First-principles data

Mg3PAs in Pmm2, no. 25, -1.5% biaxial strain in the (010) plane
functional: LDA
strain energy per atom: 3.501 meV atom⁻¹
average in-plane stress (σ_xx + σ_yy)/2 (tensile > 0): -1.688 GPa

Na2ScBiSb in P4/nmm, no. 129, at 2 GPa
functional: PBEsol
volume change: -7.269 %

Ga3P2As in Cc, no. 9, -1% biaxial strain in the (001) plane
functional: GFN1-xTB (tight binding)
strain energy per atom: 2.052 meV atom⁻¹
average in-plane stress (σ_xx + σ_yy)/2 (tensile > 0): -1.461 GPa

Li4AlTaO6 in Amm2, no. 38
functional: PBEsol
CBM effective mass: 1.39 m0

Ta2Co in I4/mcm, no. 140, +2% biaxial strain in the (001) plane
functional: EAM (force field)
strain energy per atom: 10.63 meV atom⁻¹
average in-plane stress (σ_xx + σ_yy)/2 (tensile > 0): 5.487 GPa

Tl5Te3 in I4/mcm, no. 140, -1% biaxial strain in the (100) plane
functional: rev-vdW-DF2
DOS within ~0.4 eV of E_F: 0.306 states/eV per atom

SnBi4Te7 in P-3m1, no. 164
functional: rev-vdW-DF2
CBM effective mass: 0.11 m0

ordered Cd0.5Hg0.5S in P3m1, no. 156, -0.75% biaxial strain in the (0001) plane
functional: LDA
strain energy per atom: 0.837 meV atom⁻¹
average in-plane stress (σ_xx + σ_yy)/2 (tensile > 0): -0.722 GPa